Compound, Symmetry, Method, Remark, Logarithmic volume derivative of the magnetic moment, Hydrostatic bulk modulus [GPa]
TaV2InC2, "P6_3/mmc, no. 194", r²SCAN, -, 5.51, 180
Sc2CoIr, Fm-3m, r²SCAN, -, 1.44, 138
Ti2SbTe2, "R-3m, no. 166", r²SCAN+rVV10, -, 1.51, 39.0
Bi2CuIrO8, "Cmmm, no. 65", r²SCAN, -, 0.62, 143
Ce3Tl, "Pm-3m, no. 221", r²SCAN, -, 1.10, 40.2
Ti2FeIr9, P4/mmm, r²SCAN, -, 0.85, 315
NdCoGe2, "Cmcm, no. 63", r²SCAN, 4f moments left out, 21.3, 92.5
Ti3VS8, "R-3m, no. 166", r²SCAN+rVV10, -, 0.45, 31.4
Co6NiP4, "P-6m2, no. 187", r²SCAN, -, 4.16, 231
TiPd5Zn4, P4/mmm, r²SCAN, -, 0.75, 161
La4Fe3C5, C2/m, r²SCAN, -, 1.05, 83.0
FeIr2Cu, "R-3m, no. 166", r²SCAN, -, 1.12, 248